Task: estimate the DD-PBE0 on HSE06 geometries result for substitutional Os on the Ti site in tetragonal SrTiO3 (I4/mcm) (charge +3, spin 1/2, about C1 symmetry, nucleus: Os with 6 O at 1.82 to 1.89 Å, part of the defect and with the most spin) (remark: transition-metal guests' couplings missed their lab check; much of the isotropic part may be the PAW potential's error; the PAW potential made test molecules' isotropic parts too large; some of the distortion may be the host's own; the orbital term is left out, and may be large; the isotropic part lacks core polarization).
Answer: ¹⁸⁹Os isotropic hyperfine coupling constant -308 MHz